Crystal	Case	Method	Remark	Quadrupole coupling C_Q of ¹⁷O [MHz]
non-crystalline InGaZnO4	O atom (bonded to 1 Ga and 3 Zn; 3.45 Å from the defect) at interstitial H (charge +1; as a hydroxyl; nearest metals Ga at 2.5 Å, Zn at 2.5 Å, Zn at 2.5 Å, Zn at 2.6 Å and Ga at 3.0 Å)	HSE06 on r2SCAN geometries	such values missed their lab check; a learned potential made the glass	-2.69